Simulation summary

pristine TiN(100), Mo(CO)6 adsorbed on a full inhibitor layer of 3-hexyne (bound by hexyne → C6H9* + ½ H2; 2.8 per nm²), 1.78 nm² slab cell, gas phase at 10 Pa | transition-state theory on r²SCAN+rVV10 (remark: not checked against measurements; its electronic state is in doubt; with estimated vibrations) | log10 of the equilibrium fractional coverage by the intact molecule at 250 °C, ignoring reactions: -8.1
amorphous HfO2 with 6.7 OH/nm², diethylzinc adsorbed on a full inhibitor layer of (dimethylamino)trimethylsilane (bound by SiMe3(NMe2) + H* → SiC3H9* + C2H7N; 2.5 per nm²), 1.19 nm² slab cell, gas phase at 10 Pa | transition-state theory on HSE06-D3(BJ)//r²SCAN+rVV10 (remark: not checked against measurements; one patch of a glass that a learned potential made; with estimated vibrations) | log10 of the equilibrium fractional coverage by the intact molecule at 250 °C, ignoring reactions: -7.4
pristine W(110), tris(cyclopentadienyl)lanthanum adsorbed on a full inhibitor layer of aniline (bound by aniline → C6H6N* + ½ H2; 2.7 per nm²), less one molecule per cell,, 1.48 nm² slab cell, gas phase at 10 Pa | transition-state theory on optB88-vdW//r²SCAN+rVV10 (remark: not checked against measurements; with estimated vibrations) | log10 of the equilibrium fractional coverage by the intact molecule at 250 °C, ignoring reactions: 0.0